Within transition-state theory on rev-vdW-DF2 with r²SCAN+rVV10's prefactor, a single Ga adatom on bare GaAs(110) (remark: the same calculation in r2SCAN+rVV10 missed its lab check on barriers) is found to have a k_hop,2 per path, second-easiest direction (T = 25 °C) of 35000 s⁻¹, a k_hop,2 per path, second-easiest direction (T = 100 °C) of 1.2e+06 s⁻¹, a k_hop,2 per path, second-easiest direction (T = 250 °C) of 7.3e+07 s⁻¹ and a k_hop,2 per path, second-easiest direction (T = 400 °C) of 7e+08 s⁻¹.

a (110) superlattice of perovskite SrTiO3 and SrSnO3 (1 and 1 cation planes in turn, stress-free) was studied in HSE06 on r²SCAN+rVV10 geometries (remark: not checked against measurements), where its ΔE vs. 0.5 SrTiO3 (perovskite) + 0.5 SrSnO3 (perovskite) equals 51.8 meV per formula unit.

Within r²SCAN with semicore states, an O atom (bonded to 3 Ga at 1.86 to 1.94 Å) in In-Ga-Zn oxide (amorphous, 1:4:1 metal atomic ratio) (no defects, quench #6) (remark: such values missed their lab check; a learned potential made the glass) is found to have a ¹⁷O NMR quadrupolar coupling parameter C_Q of 6.05 MHz.

An O atom (bonded to 1 In, 1 Ga and 1 Zn at 1.92 to 2.06 Å) in In-Ga-Zn oxide (amorphous, 3:1:1 metal atomic ratio) (no defects, quench #7) was studied in LAK on r²SCAN geometries (remark: such values missed their lab check; a learned potential made the glass), where its ¹⁷O NMR quadrupolar coupling parameter C_Q equals 4.01 MHz.

Within r2SCAN, an O atom (neighbours Zn at 1.89 Å (which has 4 O), Ga at 1.90 Å (5 O), Ga at 1.99 Å (3 O); 3.13 Å from the defect) at an O vacancy holding one H (charge -1; as H on metal; the missing O was bonded to 2 Ga and 1 Zn; nearest metals Ga at 1.5 Å, Ga at 1.6 Å, Zn at 2.0 Å, Ga at 3.5 Å and Zn at 3.5 Å) in In-Ga-Zn oxide (amorphous, 1:3:2 metal atomic ratio) (remark: such values missed their lab check; a learned potential made the glass; metals trap two of the electrons, and in HSE06 such forms are almost never as stable as charge +1) is found to have a ¹⁷O NMR quadrupolar coupling parameter C_Q of 4.48 MHz and an asymmetry parameter of the nuclear quadrupole interaction of 0.64.

RuCl2(CO)3 adsorbed on Si-precovered Ru(0001) with 12.6 Si atoms per nm² (1.59 nm² of surface per periodic cell) was studied in optB88-vdW//rev-vdW-DF2 (remark: the same calculation in rev-vdW-DF2 missed its lab check on clean surfaces; the surface itself rearranges; an adsorbed state may be short-lived; it may split as it lands; the layer has a lower arrangement that the search missed; the search may have missed a lower arrangement of the layer), where its adsorption energy E_ads (negative = bound) equals -3.13 eV.

a near-interfacial O_i defect in a heterostructure of a-Al2O3 on bixbyite In2O3(001) (2.7 Å into the amorphous Al2O3 from interface 2, bonded to 1 Al + 1 In + 1 O at charge +2, bonded to 3 Al at charge -2) was studied in r2SCAN (remark: one site in one model; a metastable level in HSE06; the glass itself may hold the carrier; not converged with the cell's size; its depth differs with its charge; the same calculation in HSE06 missed its lab check), where its +2/+1 ionization level above the VBM of bixbyite In2O3 equals 0.60 eV.

An In atom (bonded to 5 O; 2.07 Å from the defect) at an O vacancy (charge +2; the missing O was bonded to 2 In, 1 Ga and 1 Zn; nearest metals In at 2.1 Å, Ga at 2.2 Å, In at 2.3 Å, Zn at 2.6 Å and In at 3.2 Å) in In-Ga-Zn oxide (amorphous, 2:3:1 metal atomic ratio) was studied in LAK on r²SCAN geometries (remark: such values missed their lab check, which had only other elements; a learned potential made the glass), where its indium-115 quadrupolar coupling C_Q equals -204 MHz.

An O atom (neighbours Zn at 1.95 Å (which has 4 O), Ga at 2.02 Å (4 O), Zn at 2.05 Å (4 O), Zn at 2.12 Å (4 O); 3.97 Å from the defect) at an O vacancy (charge +2; the missing O was bonded to 3 Ga; nearest metals Ga at 2.5 Å, Ga at 3.3 Å, Zn at 3.3 Å, Zn at 3.4 Å and Ga at 3.5 Å) in amorphous GaZnO_x (Ga/Zn = 2/1) was studied in LAK ΔSCF on r²SCAN geometries (remark: not checked against measurements; a learned potential made the glass; includes a lasting rearrangement of the glass; without the cell's charged background, about 0.2 eV higher per unit of positive charge), where its O 1s XPS binding energy shift vs. the mean over O atoms in the defect-free film equals 0.15 eV.

The reaction Ga-O + H2 → Ga-H + H-O of one molecule with one Ga-O bond in amorphous phase of Ga2O3 (local geometry of one site picked for low-energy transition and final states: 1.78 Å bond from the attacked Ga (4 O ligands) to the leaving O (bound to 2 Ga, 140° apart)) was studied in r²SCAN+rVV10 (remark: a learned potential made the glass; reducing the cations instead may be far more favourable; the attacked bond doesn't fully break), where its zero-point energy correction to the transition-state energy relative to the free gas and the empty glass equals 0.10 eV.

In substituting for one Ti atom 1.0 Å beneath the Si-terminated (021) surface of C49-TiSi2 (a < c < b setting, In displaced off-site) was studied in BEEF-vdW on rescaled rev-vdW-DF2 geometries (remark: the same calculation in rev-vdW-DF2 missed its lab check on pure metals; the real surface would probably be partly covered by its own adatoms), where its substitution energy of In for Ti (In referenced to gas-phase InH3 minus 3/2 H2, Ti to solid Ti) equals 0.14 eV.

Within r²SCAN+rVV10//rev-vdW-DF2, adsorbed NH2 reacting with adsorbed O to give adsorbed NH plus adsorbed OH on the ZrSi2(021) surface (axes c < a < b) terminated by Si (remark: the same calculation in rev-vdW-DF2 missed its lab check) is found to have an E_TS − E_IS, with the reactants adsorbed separately as the initial state of 0.95 eV.